Computed values

| compound | system | method | remark | result |
|---|---|---|---|---|
| an isolated pair of neutral Rb and W atoms | lowest electronic state found, relative to the separate atoms | scalar-relativistic Hartree-Fock | not checked against measurements | V(r = 0.35 Å) 9300.7 eV; V(r = 0.4 Å) 6380.7 eV; V(r = 0.45 Å) 4505.3 eV; V(r = 0.5 Å) 3217.1 eV; V(r = 0.6 Å) 1685.7 eV; V(r = 0.7 Å) 957.1 eV |
| N on O's site in amorphous In-Ga-Zn oxide (In:Ga:Zn = 2:1:3) | at an O site originally bonded to Ga at 1.78 Å, Zn at 1.88 Å, Zn at 1.97 Å, Fermi level at the conduction band minimum, against ½N2 and ½O2 | r2SCAN meta-GGA | a learned potential made the glass; not checked against measurements, and a related check on crystals missed; a single hole may be bound too weakly; one site in one model | E^f (q = 0) 4.29 eV |